Computed values

formula, symmetry, case, method, electron effective mass [m_e]
HgGa2Te2Se2, P1, -, DFT-LDA, 0.08
SnBrI, Pnma, -, LAK, 0.47
ordered CdHf0.5Ti0.5O3, R3, "+3% strain along [0001], no Poisson relaxation", N12, 1.02
ordered Sn0.75Si0.25SSe, P2/m, (100)-plane biaxial strain: +1.5%, rev-vdW-DF2, 0.34
CO2, P42/mnm, -, HSE06+D3, 0.71
Ca2SiS4 (calcium thiosilicate), P2_1/m, fixed Sr2SiS4 cell, optB88-vdW, 0.97
C9H8ClNO3, P-1, at 3 GPa, rVV10, 2.26
HfZrPt2AlBi, I-4, "+2% strain along [001], no Poisson relaxation", DFT (PBEsol), 0.67